{"compound": "antiperovskite AlLa3N", "method": "MACE-MPA-0 (machine-learned potential)", "formation energy from the elements [eV atom⁻¹]": -0.79}
{"compound": "AlInO3", "space_group": "R32", "method": "MACE-MPA-0 (machine-learned potential)", "formation energy from the elements [eV atom⁻¹]": -2.36}
{"compound": "Nb2BaO6", "space_group": "P4/mmm", "method": "MACE-MPA-0 (machine-learned potential)", "formation energy from the elements [eV atom⁻¹]": -2.87}
{"compound": "TaNbW2", "space_group": "P2/m", "method": "DFT-PBEsol", "formation energy from the elements [eV atom⁻¹]": -0.06}